First-principles data

Compound; Symmetry; Case; Functional; Total boron spin population [electrons]; Total magnesium spin population [electrons]; Total nitrogen spin population [electrons]
cubic BN; F-43m, no. 216; magnesium on the boron site paired with magnesium on the boron site, charge -1, spin 1/2, about C2v symmetry; HSE06 hybrid DFT; -0.02; 0.03; 0.99